When BeTa in Cmcm is calculated with r²SCAN, the Be quadrupolar coupling constant C$_{Q}$ (absolute value) is 0.108 MHz and the highest ν$_{NQR}$(Be) is 0.055 MHz.